DFT results

| Crystal | Symmetry | Case | Functional | Remark | Result |
|---|---|---|---|---|---|
| SnP | - | film, in (100) orientation,, approximately 12 Å thick, with In on the outermost Sn sites | DFT-PBEsol | - | mean distance to the closest neighbouring atom 2.600 Å; vertical distance between the top and bottom atoms 9.622 Å; nearest-neighbour distance from a substitution site to the rest of the slab 2.663 Å |
| HfSnS4 | P-3m1 | neutral antisite Sn on the Hf sublattice, 24-atom cell, μi = μi(pure element) | r²SCAN+D3(BJ) | - | formation energy 4.49 eV |
| AlIn2GaO6 | R3 | - | DFT-PBE | - | average electron effective mass 0.20 mₑ |
| InAlGa2O6 | R3 | - | SevenNet-l3i5 (machine-learned potential) | - | single-crystal elastic constant C44 69.70 GPa; largest normal-mode wavenumber at the simulation cell's Brillouin-zone center 647.3 cm^-1; energy of mixing ΔE_mix (reference states: InAl3O6 and InGa3O6, both in space group R3) -0.226 meV/atom; ν (Hill average) 0.310; polycrystalline longitudinal sound velocity 7.029 km s⁻¹; polycrystalline transverse sound velocity 3.686 km s⁻¹ |
| In2ScAlN4 | Cm | (010) surface, 3.4 Å thick film | DFT (r2SCAN) | - | computed minimum direct energy gap 1.946 eV |
| LiNbO3-type LiTaO3 | - | Hg dopant on a Li site, on 1 of 14 sublattice sites | DFT-PBE | - | total magnetization of the cell 1 Bohr magnetons; largest single-site spin moment (m_max) 0.198 Bohr magnetons |
| Na5Cl3Br2 | C2/m | (100) surface, 4.5 Å film | DFT-PBEsol | - | E_vac − E_CBM 1.88 eV |
| Ta2WRu | P4/mmm | - | DFT-PBEsol | - | volume per atom 16.0 Å3/atom |
| sulvanite-type Cu3TaS4 | P-43m | As dopant on a S site, 6.25% As doping | DFT (r2SCAN) | - | lattice parameter along the a axis 5.507 Å; mean dopant-site bond length (CN = 4) 2.441 Å; volumetric strain based on volume per atom 0.674 % |
| Sb2SeTe2 | R3m | ultrathin sheet, 2L | PBE+D3(BJ) | doubtful | E_vac − E_VBM 5.24 eV |
| GeSi2N4 | P21/m | neutral vacancy on the N sublattice (site 1 of 4), 28-atom cell, μi = μi(pure element) | DFT (LDA) | doubtful: it includes the strain energy of another functional's geometry | formation energy 5.16 eV |
| Ag | - | (001) surface, 8.1 Å thick film | SCC-DFTB (tight binding) | - | near-Fermi-level density of states (DOS, window half-width ≈ 0.2 eV) 0.280 states/eV per atom |